{"formula": "ZnSe₂", "sg": "P6₃/mmc", "xc": "PET-MAD-S 1.6 (machine-learned potential)", "remark": "doubtful: it includes the strain energy of another functional's geometry", "ΔE relative to the pyrite structure [meV atom⁻¹]": 339.2}
{"formula": "PdTe₂", "sg": "P6₃/mmc", "xc": "PET-MAD-S 1.6 (machine-learned potential)", "remark": "doubtful: it includes the strain energy of another functional's geometry", "ΔE relative to the pyrite structure [meV atom⁻¹]": 126.9}
{"formula": "MnS₂", "sg": "Fd3̄m", "xc": "DFT-LDA", "remark": "doubtful: it includes the strain energy of another functional's geometry", "ΔE relative to the pyrite structure [meV atom⁻¹]": 107.8}
{"formula": "RuS₂", "sg": "Pnnm", "xc": "GGA-PBE", "remark": "doubtful: it includes the strain energy of another functional's geometry", "ΔE relative to the pyrite structure [meV atom⁻¹]": 28.09}
{"formula": "RuSe2", "sg": "P63/mmc", "xc": "MS2", "remark": "doubtful: it includes the strain energy of another functional's geometry", "ΔE relative to the pyrite structure [meV atom⁻¹]": 382.9}